Q: What does LDA give for ordered Ga0.75Al0.25P0.5Sb0.5 in P3m1, no. 156 (remark: doubtful: it includes the strain energy of another functional's geometry)?
A: The formation energy from the elements is -0.19 eV per atom.

Q: What does BEEF-vdW give for Lu2PtAl in Amm2?
A: The formation energy from the elements is -0.78 eV per atom.